First-principles data

Q: What does MACE-MPA-0 (machine-learned potential) give for cubic FePtPd2 intermetallic [Fm-3m, #225] (remark: without LO-TO splitting)?
A: The highest zone-center phonon is 166 cm⁻¹.